First-principles data

Pb6Se3TeS2 (C2/m)
functional: r2SCAN
softest optical mode frequency at q = 0 (negative if unstable): -59.57 cm^-1

HgZn4Te5 (R3m), -1.5% uniaxial strain along [1-100]
functional: r2SCAN
softest optical mode frequency at q = 0 (negative if unstable): 20.48 cm^-1

VMoSi2C4 (P3m1, no. 156), pressurized to 4 GPa
functional: r2SCAN
softest optical mode frequency at q = 0 (negative if unstable): 87.63 cm^-1

YScO4 (Cm, no. 8)
functional: HSE06
softest optical mode frequency at q = 0 (negative if unstable): 168.6 cm^-1

La2AgZn3 (P-6m2)
functional: PET-OMAD-S (machine-learned potential)
remark: doubtful: it relaxed to a cell whose proportions differ from the given one's by over 8%
softest optical mode frequency at q = 0 (negative if unstable): 46.27 cm^-1

full-Heusler Co2FeSi, +0.75% equibiaxial strain in (001)
functional: HSE06
softest optical mode frequency at q = 0 (negative if unstable): 247.7 cm^-1

YScAl2O6 (R-3, no. 148)
functional: PBEsol
softest optical mode frequency at q = 0 (negative if unstable): 98.58 cm^-1
average electronic part of the relative permittivity: 3.796
n∞ (orientational average): 1.948
Δn (ne − no): 0.016

Be4HgS5 (R3m, no. 160)
functional: PET-MAD-S 1.6 (machine-learned potential)
softest optical mode frequency at q = 0 (negative if unstable): 35.10 cm^-1

alpha-As2Te3, +2% equibiaxial strain in (001)
functional: rVV10
softest optical mode frequency at q = 0 (negative if unstable): 39.51 cm^-1

InVO4 (F-43m)
functional: vdW-DF2
softest optical mode frequency at q = 0 (negative if unstable): -83.42 cm^-1

SnBi4Se7 (P-3m1, no. 164)
functional: LDA
softest optical mode frequency at q = 0 (negative if unstable): 21.30 cm^-1

RbMgCuSe2 (Cmme, no. 67)
functional: PBEsol
softest optical mode frequency at q = 0 (negative if unstable): -52.92 cm^-1
average electronic part of the relative permittivity: 5.070
n∞ (orientational average): 2.252

InGa4P2As3 (R3m), at 3 GPa
functional: PBEsol
softest optical mode frequency at q = 0 (negative if unstable): 39.53 cm^-1

CrFe2Pd2 (I4/mmm, no. 139), pressurized to 1.5 GPa
functional: PET-OMat-S (machine-learned potential)
softest optical mode frequency at q = 0 (negative if unstable): 90.76 cm^-1

Ta3Co2In3 (P-62m, no. 189)
functional: r2SCAN
softest optical mode frequency at q = 0 (negative if unstable): 79.84 cm^-1

Hf2TiRh (P4/mmm, no. 123)
functional: PBEsol
softest optical mode frequency at q = 0 (negative if unstable): 86.22 cm^-1